Calculated properties

| Formula | Symmetry | System | Functional | Computed direct band gap [eV] |
|---|---|---|---|---|
| MgCdW₂O₈ (magnesium cadmium tungsten oxide) | #3 | +2.4% [001] uniaxial strain | HSE06@PBE | 4.904 |